Simulation summary

1. In3SbS6 (P21/m, No. 11): MACE-MPA-0 (machine-learned potential) bulk modulus 17 GPa
2. TaTi3C2 (R-3m, No. 166), Ge-for-C substitution (GeC) (next to 6 Ti), 1 in 8: r2SCAN density of states within about 0.4 eV of the Fermi level 0.678 states/eV per atom
3. Ru5Ta2As (Pbam, No. 55): r2SCAN lattice constant a 5.423 Å, lattice constant b 10.62 Å, lattice constant c 4.040 Å, density 13.45 g/cm³, mean distance to the nearest neighbour 2.609 Å, shortest distance between two atoms 2.505 Å
4. PdIr9W2 (P4/mmm, No. 123), neutral Ir-on-W antisite (IrW), 48-atom cell: HLE17 density of states within about 0.4 eV of the Fermi level 0.824 states/eV per atom
5. Pd3S (1 0 0) (Cmcm, No. 63), 3.7 Å film: PET-OMAD-S (machine-learned potential) surface energy 1.5 J/m2
6. MoAl5 (R-3c), Bi substituting for Al (next to 10 Al and 2 Mo), 10% Bi: OFR2 density of states within about 0.4 eV of the Fermi level 0.422 states/eV per atom
7. Bi2MnSc6 (P-62m, No. 189): HSE06 energy of formation -0.3 eV/atom
8. NbZr3C2N2 (R-3m, No. 166), neutral Zr-on-Nb antisite (ZrNb), 32-atom cell, from the pure elements: WC (remark: doubtful: it includes the strain energy of another functional's geometry) defect formation energy -0.6 eV
9. Ru: r2SCAN density of states within about 0.4 eV of the Fermi level 0.756 states/eV per atom
10. WYB4 (Pbam, No. 55), Sr-for-Y substitution (SrY), 1 in 8: MS0 calculated widest gap near the Fermi level 0.290 eV, calculated gap between filled and empty levels 0.000 eV
11. SrLi2Na2P2 (R-3m, No. 166), neutral Na-on-Li antisite (NaLi), 49-atom cell: HSE06 calculated widest gap near the Fermi level 1.799 eV, calculated gap between filled and empty levels 1.799 eV
12. Nb3Ir (Pm-3n), Ni substituting for Ir, 1 in 8: PBEsol density of states within about 0.4 eV of the Fermi level 0.812 states/eV per atom
13. 2H-WTe2, Ni-for-W substitution (NiW), 1 in 8: r2SCAN+rVV10 (remark: doubtful: the moment doesn't fit the electron count, so bands are partly filled on this k-mesh) calculated gap between filled and empty levels 0.000 eV
14. SnSrRb2Te4 (0 0 1) (I-42m, No. 121), 15.9 Å film: PBEsol ionization energy 5.2 eV
15. Ti4In5AgAl6 (Fmmm): PBEsol energy of formation -0.2 eV/atom
16. SnInAg (1 1 0) (F-43m, No. 216), 9.3 Å film: HSE06 density of states within about 0.2 eV of the Fermi level 0.282 states/eV per atom